NaScGe2O6 pyroxene / HSE06 with spin-orbit coupling / offset of the lowest direct bandgap above the fundamental bandgap (HSE06 hybrid functional with spin–orbit interaction) 0.07 eV / HSE06 band gap reduction due to spin-orbit coupling 0.00 eV
Sr5Nb3O13 in P63/m, No. 176 / r²SCAN / site magnetic moment (max.) 0.91 Bohr magnetons / μ_0M_s 0.00 T / FM stabilisation energy against the most favourable competing order -7 meV per magnetic atom
CuPdO2 in Pmmm, No. 47 / r²SCAN / calculated band-gap energy 0.00 eV
AuCrTe2 in R3m, No. 160 / Boltzmann equation in the hybrid HSE06 / phonon ⟨Γ/ω⟩ at 300 K (HSE06, BTE) 21.18 %
Ag2MgSiSe4 in Pc, temperature: 300 / Boltzmann equation in r2SCAN / r2SCAN BTE lattice thermal conductivity at 300 K, averaged over x, y and z 0.43 W/(m·K) / smallest principal value of the lattice thermal conductivity tensor at 300 K from the Boltzmann transport equation with r²SCAN 0.40 W/(m·K) / ratio of maximum to minimum directional lattice thermal conductivity at 300 K from the Boltzmann transport equation with the r2SCAN functional 1.15 / average frequency-normalised phonon linewidth at 300 K (Boltzmann transport, r2SCAN) 6.52 % / off-diagonal share of the lattice thermal conductivity at 300 K from r2SCAN Boltzmann transport 35.80 %
Ca3NiGe3 in C2/m, No. 12 / r²SCAN / heat of formation -0.68 eV/atom
CaCu4P2 in P42/mnm, No. 136 / r²SCAN / net magnetic moment μ 0.00 μ_B/atom
ScAlN2 in Pmc21, No. 26 / HSE06 / calculated band-gap energy 4.23 eV
SrCu2GeSe4 in Ama2, No. 40 / r2SCAN, quasi-harmonic to first order / r²SCAN orientation-averaged coefficient of linear thermal expansion at 300 K 15.7 10⁻⁶/K / average Grüneisen parameter at 300 K (r2SCAN) 1.28 / isochoric temperature derivative of pressure at 300 K from r2SCAN 2.11 MPa/K / linear thermal expansion coefficient along the a axis at 300 K (r2SCAN) 14.0 10⁻⁶/K / linear thermal expansion coefficient along the b axis at 300 K (r2SCAN) 21.6 10⁻⁶/K / axial thermal expansivity (1/c)(dc/dT) at 300 K from the r2SCAN meta-GGA 11.4 10⁻⁶/K
TaNb3V4O20 in Pm, No. 6 / DD-RSH-CAM with spin-orbit coupling / calculated band-gap energy 4.69 eV
BaTeO4 in Pbcn / G0W0@r2SCAN (with r2SCAN's spin-orbit coupling added) / calculated min. direct gap (G0W0, incl. SOC) 5.22 eV / calculated offset of the smallest direct gap above the band gap in G0W0 with SOC 0.00 eV
Ti3TaAl2C2 in P3m1 / r²SCAN / middle principal plasma frequency normalised by the highest 1 / solar absorptivity of a planar surface 49 % / T_vis (daylight, 10 nm thick film) 31 % / plasmonic figure of merit −ε′/ε″ at 633 nm 0.00 / optical reflectance for 633 nm light 44 % / ΔR between polarizations at 633 nm 3 points